| Crystal | Symmetry | Method | ΔE_f [eV atom⁻¹] |
|---|---|---|---|
| sodium lithium platinum oxide (Na2Li6PtO6) | #148 | DFT (r2SCAN) | -1.70 |
| CsCl-type CaPd | - | DFT (PBE) | -0.66 |
| CsBH4S4 | #82 | DFT (r2SCAN) | -0.55 |
| palladium titanium fluoride (PdTiF6) | #148 | DFT (r2SCAN) | -2.83 |